Computed values

At the r²SCAN level, a neutral Ca interstitial in Ca2Pt4Zn3Ga [P-4m2] (30-atom cell, from the pure elements) shows a formation energy of 2.22 eV.
According to r2SCAN+rVV10, the Cs_i⁰ defect in orthorhombic Cs2S2Se [Cmc21] (40-atom cell, from the pure elements) (remark: doubtful) has a formation energy of 0.79 eV.